Computed values

DFT-PBEsol gives Ti4NbMoNi2 (P4/mmm) a heat of formation of -0.2 eV per atom.

DFT (r2SCAN) gives SrNS4 (P-1) (remark: doubtful: it includes the strain energy of another functional's geometry) a heat of formation of -0.5 eV per atom.

hybrid DFT (HSE06) predicts that the Hf-Ru-Pd compound Hf8Ru3Pd (P4/mmm) has a heat of formation of -0.6 eV per atom.

RPA@r²SCAN gives the Ti-Co-Ni-Al compound TiCoNi2Al4 (P4/mmm) a heat of formation of -0.5 eV per atom.

WC gives CdPb3Se4 (I-42m) (remark: doubtful: it includes the strain energy of another functional's geometry) a heat of formation of -0.3 eV per atom.

optPBE-vdW predicts that the nickel silicide Ni5Si2 (C2/c) has a heat of formation of -0.4 eV per atom. Experiment gives Ni5Si2 (P321) a formation enthalpy of -302 kJ/mol (298 K).

HSE06+D3(BJ) gives C6H9InF3NO (P21/c) a heat of formation of -0.7 eV per atom.

DFT (r2SCAN) gives the Pd-Co-Ag-In compound Pd3Co2AgIn2 (R3m) a heat of formation of -0.1 eV per atom.

DFT-PBEsol predicts that the manganese titanium sulfide Mn2TiS4 (Cm) has a heat of formation of -1.0 eV per atom.

DFT-PBEsol gives Zn3PbCd6S2Te8 (P1) a heat of formation of -0.4 eV per atom.

DFT-PBEsol gives the zinc aluminum carbide ZnAl2C (R-3m) a heat of formation of 0.1 eV per atom.

DFT (LDA) predicts that the tantalum tin platinum telluride TaSn2Pt2Te10 (C2/m) (remark: doubtful: it includes the strain energy of another functional's geometry) has a heat of formation of -0.2 eV per atom.

MACE-MPA-0+D3(BJ) (machine-learned potential) predicts that Ca2LaRuO6 (P-1) (remark: doubtful) has a heat of formation of -2.6 eV per atom.

DFT (r2SCAN) predicts that Fe4Pt4Ni (I4/mmm) (remark: doubtful: it includes the strain energy of another functional's geometry) has a heat of formation of -0.2 eV per atom.

WC predicts that Li2BaGeS3Se (Cm) (remark: doubtful: it includes the strain energy of another functional's geometry) has a heat of formation of -1.3 eV per atom.

r²SCAN-L predicts that Sr4Ir4Ga2PbGe (I4mm) (remark: doubtful: it includes the strain energy of another functional's geometry) has a heat of formation of -0.5 eV per atom.